Compound; Symmetry; System; Functional; Unit cell dimension a [Å]; Cell length b [Å]; c-axis lattice parameter [Å]; avg. dopant–NN distance (3 neighbors) [Å]; per-atom volume change ΔV/V0 [%]
PdTaNbSe6; Cm; As substituting for Se (site 1 of 6), 1 in 30; rVV10; 12.63; 3.420; 10.68; 2.680; -0.041